Computed values

Q: What does transition-state theory on r2SCAN+rVV10 give for the reaction O-H* + Hf(OiPr)4 → O-Hf(OiPr)3* + iPrOH (Hf(OiPr)4 = tetraisopropoxohafnium) at a full inhibitor layer of bis(dimethylamino)dimethylsilane (bound by SiMe2(NMe2)2 + H* → SiC4H12N* + C2H7N; 2.1 per nm²), less one molecule per cell, on amorphous SiO2 with 4.1 OH/nm² (10 Pa gas pressure, 1.45 nm² cell) (remark: not checked against measurements; an unconfirmed saddle; crowded by its periodic images; one patch of a glass that a learned potential made; the reference layer relaxed to a lower form; the separated products may be too high; the slab has a lower form; with estimated vibrations)?
A: The base-10 logarithm of the per-site net rate in s⁻¹ at 150 °C, assuming no competing reactions is 4.1, the base-10 logarithm of the per-site net rate in s⁻¹ at 250 °C, assuming no competing reactions is 4.0 and the base-10 logarithm of the per-site net rate in s⁻¹ at 350 °C, assuming no competing reactions is 3.2.

Q: What does RPBE + defect scattering theory give for N_{i} in PdAl (P213) (remark: not checked against measurements)?
A: The dilute-limit defect resistivity per at.% is 54.4 μΩ cm per at.%.

Task: estimate the HSE06-D3(BJ)//r2SCAN+rVV10 result for the reaction [C5H7O2]* + MoO2Cl2 → Cl* + [C5H7O2]MoO2Cl* at a full inhibitor layer of acetylacetone (enol) (bound by Hacac + OH* → C5H7O2* + H2O; 3.6 per nm²), less one molecule per cell, on amorphous Al2O3 with 7.2 OH/nm² (lateral cell area: 1.11 nm²) (remark: not checked against measurements; a surface atom is drawn up, over an unknown barrier; from a constrained structure, not a true saddle; one patch of a glass that a learned potential made; the slab has a lower form; the top may be a constrained point on the way into the layer).
Answer: transition-state energy relative to the separated reactants 0.10 eV and activation barrier from the adsorbed state 0.56 eV

Task: estimate the r2SCAN+rVV10 result for iPrOH adsorbed on a free monolayer of h-BN (not dissociated, surface concentration 0.74E14 cm-2).
Answer: shortest nonbonded O···B distance between adsorbate O and surface B 2.88 angstrom

Q: What does rev-vdW-DF2//r2SCAN+rVV10 give for tetrakis(dimethylamido)hafnium adsorbed on a full inhibitor layer of (dimethylamino)trimethylsilane (bound by SiMe3(NMe2) + H* → SiC3H9* + C2H7N; 3.4 per nm²) on amorphous InGaZnO4 with 6.9 OH/nm² (lateral cell area: 1.16 nm²) (remark: not checked against measurements; one patch of a glass that a learned potential made; the slab has a lower form)?
A: The E_ads of the molecule (negative = bound) is -0.56 eV.

Task: estimate the PBE0-D3(BJ)/SMD//B3LYP-D4 result for H3O⁺-promoted hydrolysis of the B-F bond of [B(OH)F2-F]⁻ in water (3 additional explicit water molecules, 1 M etchant, dissociative pathway) (remark: this method missed its lab check).
Answer: G(reactant complex) − G(separated reactants) at 25 °C 7.4 kJ/mol, Gibbs energy of the first transition state relative to the separated reactants (B-F breaks and H transfer, 25 °C) 70.2 kJ/mol, free energy of the bond-cleaved intermediate (no replacement group bound) with respect to the isolated reactants at 25 °C 67.8 kJ/mol and Gibbs energy ΔG of the post-reactive complex relative to the reactants at infinite separation (25 °C) 27.4 kJ/mol

Q: What does PBEsol + harmonic transition-state theory on rescaled r2SCAN geometries and vibrations give for Br_{i} migration in elemental rhodium (Fm-3m) (remark: not checked against measurements; the small cell strains the interstitial, raising its energy; the small cell strains the saddle, raising its energy; most of the impurity would be trapped at vacancies, so a measured diffusivity would be lower)?
A: The log10 of the diffusion coefficient in m²/s at 100 °C is -25.0, the log10 of the diffusion coefficient in m²/s at 400 °C is -16.4, the log10 of the diffusion coefficient in m²/s at 800 °C is -12.4, the apparent activation energy of the diffusion coefficient at 400 °C is 1.43 eV and the log10 of the diffusion pre-exponential factor D0 (m²/s) at 400 °C is -5.7.

Q: What does HSE06 give for interstitial Hf in monoclinic HfO2 (P21/c) (net spin 0 μB at charge 0 and 1 μB at charge -1) (remark: from an extrapolated curve; such values missed their lab check)?
A: The ΔE_rel at q = -1, initial geometry q = 0 is 0.86 eV and the S (q = -1, from the q = 0 geometry) is 38.

Q: What does r2SCAN+rVV10//rev-vdW-DF2 give for MoO(N(CH3)2)* → MoO* + N(CH3)2* on the Mo(110) surface (remark: this method puts whole depositions too far uphill)?
A: The reaction energy relative to isolated adsorbed species, without coadsorbate interactions is 0.37 eV.

Task: estimate the harmonic transition-state theory on rev-vdW-DF2 result for the splitting of adsorbed O2 into 2 oxygen adatoms on the (0001) surface of ruthenium precovered with 1.9 ethylcyclopentadienyl ligands per square nanometer (simulation cell of 1.59 nm² in the surface plane) (remark: this method missed its lab check on clean surfaces' barriers; any barrier to entering the layer is left out; no saddle, as the path falls straight to the products).
Answer: log10(sr) at 300 °C, with sr the reactive sticking coefficient without blocking by the layer 0.0

Q: What does ωB97M-V without VV10//ωB97X-D3(BJ) give for gaseous TiCl2Br (name: bromodichlorotitanium) (remark: not checked against measurements)?
A: The α_iso (static, electronic) is 12.6 Å3.

Q: What does rev-vdW-DF2 with HSE06 band edges give for Ce on In's site in wurtzite InN (P63mc) (with the pure elements as reservoirs) (remark: an unsure finite-size correction; not checked against measurements)?
A: The E_form (EF at midgap) is -3.65 eV and the most stable charge state with the Fermi level at midgap is 1 e.

Task: estimate the harmonic transition-state theory on rev-vdW-DF2 result for the reaction CH2NCH* → CH2NC* + H* on Cu(111) (remark: this method missed its lab check on barriers).
Answer: log10 of the forward rate coefficient in s⁻¹ at 200 °C 6.7, log10 of the forward rate coefficient in s⁻¹ at 300 °C 8.1, log10 of the forward rate coefficient in s⁻¹ at 400 °C 9.0 and common logarithm of the rate constant of the back reaction in s⁻¹ per site, at 300 °C and unit coverages 6.4

Task: estimate the r2SCAN+rVV10 result for a gain peak (mostly the Ge-H stretch of GeH bonded to two Ge) in the infrared difference spectrum (after less before, reacting groups only, field normal to the surface, 20 cm-1 line width) of the step GeH3* → GeH* + H2(g) (at two bonded surface atoms (Ge-GeH3 and Ge-H)) on H/Si(110) (H-capped everywhere but the reacting site) (lateral cell size 1.3 nm²) (remark: the product may have lower forms).
Answer: harmonic frequency ω 1921 cm^-1

Task: estimate the ωB97M-V/SMD//B3LYP-D4 result for the intermediate in the aqueous oxidation of the Si-Si bond of Si(SiH3)2(OH)-SiH3 (a cluster model of silicon) by HO2⁻ (1 further explicit water, etchant at 1 mol/L, multistep oxidation; at this point: adduct).
Answer: bond order (Wiberg) of the Si–Si linkage to the departing fragment 0.94, IAO-derived charge of the silicon center 0.60 e and IAO charge q(Si) of the leaving atom 0.35 e

Task: estimate the PBEsol on r2SCAN geometries result for the superlattice intrinsic stacking fault on the (111) plane of scandium trialuminide (Pm-3m) (displacement vector 1/3[-1-12], under 2% biaxial compression in the fault plane) (remark: the same calculation in r2SCAN missed its lab check).
Answer: fault energy per unit area 279 mJ/m²

Q: What does rev-vdW-DF2 give for the B_Al defect 4.7 Å below the Al(111) surface (optimized geometry has B off its nominal site) (remark: this method missed its lab check on pure metals)?
A: The substitutional impurity formation energy (μ_B set by gaseous BH3 minus 3/2 H2, μ_Al by bulk solid Al) is 0.67 eV.

Task: estimate the HSE06-D3(BJ)//r2SCAN+rVV10 result for H2 adsorbed on amorphous Si3N4 with 4.3 NH2 and 4.3 NH per nm², carrying the product of N-H* + Mo(NMe2)4 → N-Mo(NMe2)3* + HNMe2 (1.16 nm² cell) (remark: not checked against measurements; one patch of a glass that a learned potential made; the reference surface relaxed to a lower form; the slab has a lower form).
Answer: E_ads of the molecule (negative = bound) 0.09 eV

Task: estimate the r2SCAN+rVV10 result for Ti-substituted Pca2₁ Hf0.5Zr0.5O2, 3.12% of cation sites (stress-free, single Zr16Hf15TiO64 special quasirandom structure, collective polarization reversal through the Pbcm intermediate with oxygen crossing the cation planes) (remark: this method missed its lab check; real films switch at far lower fields).
Answer: intrinsic coercive field from the maximum slope of the switching path, forward 14.8 MV/cm and homogeneous-switching coercive field from the path's steepest slope, backward 14.8 MV/cm

Task: estimate the r²SCAN result for polar orthorhombic (Pca21) HfO2 with Zr on 75% of the cation sites, with the dopants filling adjacent cation planes in turn, normal to the polar phase's b axis (stress-free, Zr24Hf8O64 cell, single domain, axis 1 the long one and 3 along the polarization as counted from fluorite) (remark: not checked against measurements).
Answer: d33 piezoelectric coefficient -1.9 pm/V, d31 piezoelectric coefficient -3.7 pm/V, d32 piezoelectric coefficient -2.6 pm/V, d15 piezoelectric coefficient -3.4 pm/V, d24 piezoelectric coefficient 8.0 pm/V and clamped-film piezoelectric coefficient d33,f along c -3.73 pm/V

Task: estimate the PBE0-D3(BJ) on r2SCAN+rVV10 geometries result for the reaction P-O + NH3 → P-NH2 + H-O of one molecule with one P-O bond in Si28B6P4O75 model of BPSG with three B and two P for every 14 Si (P–O scission at a site chosen as representative, 1.57 Å bond, target P bound to 4 O, leaving-group O shared by 1 P and 1 Si with a bridging angle of 138°) (remark: barely checked against measurements; the glass is a bond-switching model; other bonds change too; probably about 0.2 eV too low, to judge by coupled cluster on molecules; the highest of 2 saddles; the H passes by way of another atom; includes the molecule's move from another atom, where it may react more easily; a higher saddle may lie on the way).
Answer: activation energy relative to the molecule's lowest-energy state next to the bond 1.96 eV

Task: estimate the HSE06 on r2SCAN geometries result for a Ga atom (neighbours O at 1.89, 1.95, 1.95, 1.95 and 2.01 Å; nearest metal Ga at 3.10 Å; 2.7 Å from the defect) at interstitial H (charge 0; as H on metal; nearest metals Zn at 1.8 Å, Ga at 2.6 Å, Ga at 2.7 Å, Ga at 2.8 Å and Ga at 2.9 Å) in amorphous Ga-Zn oxide (Ga:Zn = 1:1) (remark: a learned potential made the glass; this method's Ga and In couplings were 30 to 70% too small in two measured radicals; the isotropic part lacks core polarization; this form is never the stable one in HSE06).
Answer: isotropic ⁶⁹Ga hyperfine interaction A_iso -17.0 MHz, ⁶⁹Ga principal HFCC (smallest in magnitude) -16.1 MHz, intermediate-magnitude principal value of the ⁶⁹Ga hyperfine tensor -17.3 MHz and ⁶⁹Ga HFC tensor principal value of greatest magnitude -17.5 MHz

Task: estimate the ωB97M-V//ωB97X-D3(BJ) result for the gas-phase ion-pair dissociation e⁻ + HfCl4(AsH3) → HfCl3(AsH3)⁺ + Cl⁻ + e⁻ (remark: not checked against measurements).
Answer: thermodynamic threshold (T = 0 K) 7.67 eV

Q: What does transition-state theory on optB88-vdW//r2SCAN+rVV10 (no better than guessing on published processes) give for the initial uptake of MoF6 after the inhibitor butanethiol (100 Pa; a layer with a one-molecule gap in each cell wherever it stays) on clean TiN(100) versus NH2/NH-terminated amorphous Si3N4 (4.3 and 4.3 nm⁻², respectively) (partial pressure of the precursor: 10 Pa) (remark: r2SCAN+rVV10 missed its lab check on sticking probabilities; first steps on ideal surfaces, not a film's selectivity; one patch of a glass that a learned potential made; the limits are for a further step that takes 1 s or no time; the slab has a lower form; this approach missed its lab check on selectivity; uptake on TiN(100) is rough)?
A: The lower bound of log10 of the TiN(100)-to-Si3N4 uptake-rate ratio at 550 °C is 1.1 and the upper limit of lg(R_TiN(100)/R_Si3N4) at T = 550 °C is 2.1.

Q: What does HSE06 on r2SCAN+rVV10 geometries give for the polar Pca2₁ phase of ZrO2 with 6.25 cat.% Al and compensating vacancies on 1.56% of O sites ((111) thin film, in-plane biaxial strain -1%, one Zr30Al2O63 quasirandom supercell, homogeneous ferroelectric switching along the Pbcm path in which O²⁻ penetrates the cation planes) (remark: not checked against measurements; the polar phase is strongly distorted)?
A: The polarisation switching barrier is 152.9 meV per formula unit.

Task: estimate the transition-state theory on r2SCAN+rVV10 result for a single Ir adatom on Ir(111) with 3% in-plane biaxial tension (remark: not checked against measurements; the program warned about an electronic state).
Answer: single-path hopping rate in the most favorable direction at 25 °C 19 s⁻¹, single-path hopping rate in the most favorable direction at 100 °C 3500 s⁻¹, single-path hopping rate in the most favorable direction at 250 °C 1.3e+06 s⁻¹ and single-path hopping rate in the most favorable direction at 400 °C 3.5e+07 s⁻¹